DFT results

We ran r2SCAN on the (010) surface of MgMoO4 [P-1] and found that its IP is 7.18 eV.

When ZrSnF₆(010) [P2/c, #13] is calculated with r2SCAN+rVV10, the IP is 6.45 eV.

We ran r2SCAN+rVV10 on calcium ferrite-type CaAl₂O₄(100) [Pnma, #62] and found that its IP is 3.38 eV.

We ran r2SCAN on CuAsSe(100) [Pbcn, #60] and found that its IP is 4.52 eV.

We ran r2SCAN+U on the (01-12) surface of NiMnF6 [R-3] and found that its IP is 9.58 eV.

We ran r2SCAN on CsAsCl₄(001) [P2₁, #4] and found that its IP is 6.98 eV.

When the (100) surface of Ca3MgSi2O8 [P21/c] is calculated with r2SCAN, the IP is 6.50 eV.

When CdAl₄Sb₄S(120) [I-4, #82] is calculated with r2SCAN+rVV10, the IP is 4.87 eV.

We ran r2SCAN+U on the (0001) surface of Ag2MnF6 [P-3] and found that its IP is 7.08 eV.

We ran r2SCAN on Mg₃TeO₆(11-20) [R-3, #148] and found that its IP is 5.78 eV.

We ran r2SCAN on MgP₄(100) [P2₁/c, #14] and found that its IP is 4.19 eV.

When Ba₃Al₂P₄(101) [Pnma, #62] is calculated with r2SCAN, the IP is 2.61 eV.

When hexagonal antiperovskite Ba₃SbN(10-10) is calculated with r2SCAN+rVV10, the IP is 3.26 eV.

We ran r2SCAN+U on SrFeSbO₅(100) [Pbam, #55] and found that its IP is 5.06 eV.

When Ca₂Sb(001) [I4/mmm, #139] is calculated with r2SCAN+rVV10, the IP is 2.64 eV.

We ran r2SCAN+U on MgNi₄O₈(0001) [R-3m, #166] and found that its IP is 3.96 eV.

We ran r2SCAN+U on LiFe₂Rh₃O₈(11-20) [R3m, #160] and found that its IP is 5.35 eV.

When Cs₂AgNbS₄(001) [Fddd, #70] is calculated with r2SCAN+rVV10, the IP is 4.72 eV.

When the (10-12) surface of Ca2VO3 [P-3m1] is calculated with r2SCAN, the IP is 1.54 eV.

When CaPbSe₂(110) [P4/mmm, #123] is calculated with r2SCAN+rVV10, the IP is 4.38 eV.

We ran r2SCAN on β-TeO₃(21-31) and found that its IP is 6.34 eV.

We ran r2SCAN on the (112) surface of Be2TeSe [P-4m2] and found that its IP is 5.75 eV.

When Rb₂SrCl₄(110) [Pbam, #55] is calculated with r2SCAN, the IP is 5.88 eV.

We ran r2SCAN on the (111) surface of K2NiH5 [P4/mmm] and found that its IP is 2.80 eV.